DFT results

Interstitial silicon in monoclinic B$_{4}$C (Cm, monoclinic) was studied in DD-RSH-CAM (remark: a lower state may be missing; this method missed its lab check), where its (+4/+2) CTL above the VBM equals 0.81 eV and its (+4/+2) CTL below the CBM equals 3.21 eV.

Within r2SCAN with HSE06 band edges, interstitial silver in t-ZrO$_{2}$ (remark: a lower state may be missing; less sure for a partly filled d or f shell; an unsure finite-size correction; the host's gap may be too narrow) is found to have a (+4/+3) CTL above the VBM of 0.93 eV and a (+4/+3) CTL below the CBM of 4.78 eV.

Within G0W0@r2SCAN + r2SCAN+rVV10 relaxation energies, Ga on Mo's site in 3R-MoS2 (R3m) (remark: a charge may not be stable; an unsure finite-size correction; not converged with the cell's size; not checked against measurements) is found to have a (−2/−3) CTL above the VBM of 1.36 eV.

Ru on C's site in C (Fd-3m) (in its lowest form at each charge) was studied in DD-r2SCAN, where its (+1/0) CTL above the VBM equals 0.21 eV, its rate of change with pressure of E$_{T}$ − E$_{V}$ for the (+1/0) level equals -1 meV/GPa and its pressure coefficient of the (+1/0) transition level relative to the conduction band, as depth below the CBM equals 7 meV/GPa.

Within r2SCAN+rVV10 + SOC, vanadium on W's site in free-standing monolayer WS2 (2H) under 2% biaxial tension (remark: such values missed their lab check) is found to have a (+1/0) CTL above the VBM of -0.30 eV, a (+1/0) CTL below the CBM of 1.73 eV, a defect level ε(+1/0) with respect to the vacuum level of -6.10 eV, a (0/−1) CTL above the VBM of 0.57 eV, a (0/−1) CTL below the CBM of 0.86 eV and a defect level ε(0/-1) with respect to the vacuum level of -5.22 eV.

Within r2SCAN+rVV10, Bi substituting for S in free-standing monolayer 1T-HfS$_{2}$ (remark: such values missed their lab check) is found to have a (+2/+1) CTL above the VBM of 0.35 eV, a (+2/+1) CTL below the CBM of 1.28 eV, a defect level ε(+2/+1) with respect to the vacuum level of -6.36 eV, a (+1/0) CTL above the VBM of 1.06 eV, a (+1/0) CTL below the CBM of 0.57 eV and a defect level ε(+1/0) with respect to the vacuum level of -5.65 eV.

Within HSE06, substitutional bismuth on the gallium site in rhombohedral ZnInGaO$_{4}$ (R3m, rhombohedral) (remark: spin-orbit coupling matters here, and is left out; the host's gap may be too narrow) is found to have a (+2/+1) CTL above the VBM of 1.21 eV, a (+2/+1) CTL below the CBM of 1.83 eV, a (+1/0) CTL above the VBM of 1.54 eV and a (+1/0) CTL below the CBM of 1.49 eV.

Within DD-r2SCAN, substitutional phosphorus on the silicon site in beta-Si$_{3}$N$_{4}$ (overall spin moment 1 μB when the defect charge is 0, 0 μB when it is -1, metastable arrangement when it is 0) (remark: one charge is never the lowest (negative U); it has rearranged away from the named sites) is found to have a (0/−1) CTL above the VBM of 3.82 eV and a (0/−1) CTL below the CBM of 3.13 eV.

Substitutional rhodium on the tungsten site in 2H-WSe$_{2}$ was studied in HSE06 (remark: less sure for a partly filled d or f shell; a charge may not be stable), where its (−1/−2) CTL above the VBM equals 1.45 eV and its (−1/−2) CTL below the CBM equals 0.06 eV.

Co on Hf's site in monoclinic HfO2 (P21/c) was studied in HSE06 (remark: less sure for a partly filled d or f shell; the host's gap may be too narrow; this method missed its lab check), where its (+1/0) CTL above the VBM equals 0.45 eV, its (+1/0) CTL below the CBM equals 5.24 eV, its (0/−1) CTL above the VBM equals 0.83 eV, its (0/−1) CTL below the CBM equals 4.85 eV, its (−1/−2) CTL above the VBM equals 2.15 eV and its (−1/−2) CTL below the CBM equals 3.53 eV.

Co on Sc's site in ScAl7N8 (Cm) (an ordered alloy) was studied in DD-RSH-CAM (remark: less sure for a partly filled d or f shell; this method missed its lab check), where its (+1/0) CTL above the VBM equals 0.76 eV, its (+1/0) CTL below the CBM equals 5.25 eV, its (0/−1) CTL above the VBM equals 2.71 eV and its (0/−1) CTL below the CBM equals 3.30 eV.

Substitutional copper on the tin site in cassiterite (SnO$_{2}$) was studied in r2SCAN with HSE06 band edges (remark: less sure for a partly filled d or f shell; the host's gap may be too narrow; this method missed its lab check), where its (+1/0) CTL above the VBM equals 0.66 eV, its (+1/0) CTL below the CBM equals 2.19 eV, its (0/−1) CTL above the VBM equals 1.04 eV and its (0/−1) CTL below the CBM equals 1.81 eV.

Interstitial hydrogen in zircon-type HfSiO$_{4}$ (total magnetic moment 0 μB for q = +1 and 1 μB for q = 0) was studied in HISS (remark: one charge is never the lowest (negative U); this method missed its lab check), where its (+1/0) CTL above the VBM equals 6.89 eV and its (+1/0) CTL below the CBM equals 1.31 eV.

an adatom of H on the S face on free-standing monolayer MoSSe (Janus 2H) was studied in r2SCAN+rVV10 + SOC (remark: such values missed their lab check), where its (+1/0) CTL above the VBM equals 1.06 eV, its (+1/0) CTL below the CBM equals 0.54 eV, its defect level ε(+1/0) with respect to the vacuum level equals -4.76 eV, its (0/−1) CTL above the VBM equals 1.75 eV, its (0/−1) CTL below the CBM equals -0.15 eV and its defect level ε(0/-1) with respect to the vacuum level equals -4.06 eV.

Ru on Be's site in wurtzite BeO (P63mc) was studied in HSE06 (remark: less sure for a partly filled d or f shell; the host's gap may be too narrow), where its (−1/−2) CTL above the VBM equals 7.72 eV, its (−1/−2) CTL below the CBM equals 1.85 eV, its (−2/−3) CTL above the VBM equals 8.01 eV, its (−2/−3) CTL below the CBM equals 1.56 eV, its (−3/−4) CTL above the VBM equals 8.70 eV and its (−3/−4) CTL below the CBM equals 0.87 eV.

interstitial O in amorphous In-Ga-Zn oxide (In:Ga:Zn = 1:1:2) (at a site where it rests at charge 0 as a peroxide ion, with O bonded to Zn at 2.01 Å, In at 2.17 Å, and O bonded to Zn at 1.97 Å, In at 2.29 Å) was studied in r2SCAN (remark: a learned potential made the glass; not checked against measurements, and a related check on crystals missed; one site in one model; includes a lasting rearrangement of the glass), where its (0/−2) CTL above the VBM equals 0.57 eV.

Within HSE06, a vacancy of Mo beside a vacancy of Se in free-standing monolayer 2H-MoSe2 (remark: a charge is only barely stable; such values missed their lab check) is found to have a (−1/−2) CTL above the VBM of 1.95 eV, a (−1/−2) CTL below the CBM of 0.03 eV and a defect level ε(-1/-2) with respect to the vacuum level of -3.78 eV.

An oxygen vacancy defect in bixbyite In$_{2}$O$_{3}$ (lowest-energy structure taken separately for each charge) was studied in DD-r2SCAN (remark: not checked against measurements), where its (+2/+1) CTL above the VBM equals 3.02 eV, its rate of change with pressure of E$_{T}$ − E$_{V}$ for the (+2/+1) level equals -11 meV/GPa and its pressure coefficient of the (+2/+1) transition level relative to the conduction band, as depth below the CBM equals 47 meV/GPa.

Within r2SCAN, a vacancy of Si next to interstitial F in diamond cubic Si (Fd-3m) (net spin 0 μB at charge +1 and 1 μB at charge 0) (remark: this method missed its lab check) is found to have a (+1/0) CTL above the VBM of 0.20 eV and a (+1/0) CTL below the CBM of 0.57 eV.

Within r2SCAN with HSE06 band edges, substitutional rhodium on the lanthanum site in hexagonal La$_{2}$O$_{3}$ (remark: less sure for a partly filled d or f shell; r2SCAN misplaces the host's 4f levels; a charge may not be stable; the host's gap may be too narrow) is found to have a (+2/+1) CTL above the VBM of 1.48 eV, a (+2/+1) CTL below the CBM of 3.80 eV, a (+1/0) CTL above the VBM of 1.52 eV and a (+1/0) CTL below the CBM of 3.76 eV.

Within HSE06, a vacancy of Pd in free-standing monolayer PdSe2 (pentagonal) (remark: such values missed their lab check) is found to have a (+1/0) CTL above the VBM of -0.15 eV, a (+1/0) CTL below the CBM of 2.36 eV, a defect level ε(+1/0) with respect to the vacuum level of -6.13 eV, a (0/−1) CTL above the VBM of 1.23 eV, a (0/−1) CTL below the CBM of 0.98 eV and a defect level ε(0/-1) with respect to the vacuum level of -4.74 eV.

Interstitial tantalum in ZnSe was studied in r2SCAN with HSE06 band edges (remark: a lower state may be missing; spin-orbit coupling matters here, and is left out; less sure for a partly filled d or f shell; the host's gap may be too narrow), where its (+2/+1) CTL above the VBM equals 1.93 eV and its (+2/+1) CTL below the CBM equals 0.49 eV.

Within rev-vdW-DF2, substitutional S on the W site of freestanding single-layer Janus WSSe (2H phase) (remark: such values missed their lab check) is found to have a (+1/0) CTL above the VBM of -0.06 eV, a (+1/0) CTL below the CBM of 1.81 eV, a defect level ε(+1/0) with respect to the vacuum level of -5.70 eV, a (0/−1) CTL above the VBM of 1.28 eV, a (0/−1) CTL below the CBM of 0.47 eV and a defect level ε(0/-1) with respect to the vacuum level of -4.36 eV.

Within DD-r2SCAN, S on O's site in HfZrO4 (Pc) (an ordered alloy, in its lowest form at each charge) (remark: its two charges lie on unlike sites or axes; not checked against measurements) is found to have a (0/−1) CTL above the VBM of 5.82 eV, a rate of change with pressure of E$_{T}$ − E$_{V}$ for the (0/-1) level of 17 meV/GPa and a pressure coefficient of the (0/-1) transition level relative to the conduction band, as depth below the CBM of -4 meV/GPa.